Calculated properties

Pb4O2SBr2 in C2/m
functional: DFT-HSE06
computed electronic band gap: 2.44 eV

Rb3BAs2 in C2/c, under +5.4% shear between [001] and [010]
functional: DFT-PBEsol
computed electronic band gap: 1.38 eV

MgCu2ZnGa2 in P-3m1, on the lattice of MgIr2ZnGa2
functional: DFT-HSE06
computed electronic band gap: 0.00 eV

Co3NiFe4 in Im-3m
functional: HSEsol
computed electronic band gap: 0.00 eV